Computed values

La6MnZnN2 in I4/mmm, No. 139 by DFT-PBEsol => electronic density of states near the Fermi level (within about 0.4 eV) 0.955 states/eV per atom, spin polarisation near the Fermi level -11.23 %, G_H 31.33 GPa, Hill Young's modulus E_H 79.61 GPa, maximum phonon frequency at Γ (simulation cell) 375.6 1/cm, maximum local spin moment 3.745 Bohr magnetons
SnSi9 in I-4, No. 82 by DFT-PBEsol => polycrystalline transverse sound velocity 4.389 km s⁻¹, θ_D from elastic constants 523.1 K
Sr2OPo in P4/nmm, No. 129, [001]–[110] shear strain: +1.5% by RS-DDH => calculated smallest valence-to-conduction band gap at the same k-point 2.956 eV
c-sodium tetraselenophosphate by mBJ => calculated bandgap 2.14 eV